## gaseous RuH(hfac)(CO)2⁻, doublet, anion of: dicarbonyl(hexafluoroacetylacetonato)hydridoruthenium
ωB97X-D3(BJ) results
largest C-Ru-O angle: 175 degrees
H-Ru-O angle: 100 degrees
O-Ru-O angle: 89 degrees